{"compound": "bare Ni(111)", "system": "ordered monolayer of the phosphonic acid C8H19O3P (R-PO(OH)2 → RPO3H* + ½ H2, R = octyl), 4.81 molecules per nm², 1 per cell", "method": "rev-vdW-DF2", "N_gauche in the tails [per cell]": 0, "average number of bonds to the surface [per molecule]": 2, "bond length ⟨r(O_mol–Ni_surf)⟩ [Å]": 1.98}
{"compound": "clean Co(0001)", "system": "ordered monolayer of the phosphonic acid C10H6F17O3P (R-PO(OH)2 → RPO3H* + ½ H2, R = 1H,1H,2H,2H-perfluorodecyl), areal density 3.81 nm⁻², 2-molecule supercell", "method": "rev-vdW-DF2", "N_gauche in the tails [per cell]": 0, "average number of bonds to the surface [per molecule]": 3.5, "bond length ⟨r(O_mol–Co_surf)⟩ [Å]": 2.16}
{"compound": "diamond(111) with complete H termination of the top C atoms, one H each", "system": "ordered monolayer of the alkyne C14H26 (C-H* + R-C≡CH → C-CH=CHR*, R = dodecyl), areal density 4.56 nm⁻², 1-molecule supercell", "method": "rev-vdW-DF2", "N_gauche in the tails [per cell]": 0, "average number of bonds to the surface [per molecule]": 1, "bond length from the molecule's C to the surface's C [Å]": 1.53}